Hf3Pt4Si4 (space group C2/m) was studied in r2SCAN+D3(BJ)+SOC, where its density of states within about 0.4 eV of the Fermi level equals 0.286 states/eV per atom.
Hf3ZrBi2As2 (space group P3m1) was studied in HISS, where its density of states within about 0.4 eV of the Fermi level equals 0.220 states/eV per atom.
Within DFT-HSE06, Mg3Au2In (space group Pmc21) is found to have a density of states within about 0.4 eV of the Fermi level of 0.252 states/eV per atom.
La2Pt4Ga3Si (space group P-4m2) was studied in DFT-HSE06, where its density of states within about 0.4 eV of the Fermi level equals 0.454 states/eV per atom.
Ag3AsSe4 (space group P-43m) was studied in r2SCAN+rVV10, where its density of states within about 0.4 eV of the Fermi level equals 0.385 states/eV per atom.
A tin atom occupying a phosphorus lattice site in rock-salt InP (site fraction 1/27) was studied in optB88-vdW (remark: doubtful), where its density of states within about 0.4 eV of the Fermi level equals 0.428 states/eV per atom.
Sr substituting for La in Ca3LaPd4 (space group P4/mmm) (1 in 4) was studied in DFT-r2SCAN, where its density of states within about 0.4 eV of the Fermi level equals 0.326 states/eV per atom.
Within TASK, a platinum atom occupying a ruthenium lattice site (next to 4 Co, 4 Cu and 4 Ru) in Ru3Co2NiCu2 (space group C222) (site fraction 1/12) is found to have a density of states within about 0.4 eV of the Fermi level of 0.969 states/eV per atom, a spin polarisation near the Fermi level of -26.91 %, a net spin moment of the cell of 28.68 μB and a largest spin moment on one atom of 2.072 μB.